Computed values

crystal & space group & functional & result \\
\hline
Cs2KNiF6 & Fm-3m & r2SCAN meta-GGA & volume 17.7 Å³/atom \\
Li8GdAg & P4/mmm & r2SCAN meta-GGA & density 2.50 g/cm³; energy above competing phases 32 meV/atom; cohesive energy 1.97 eV/atom; states at Fermi level 0.51 per eV per atom \\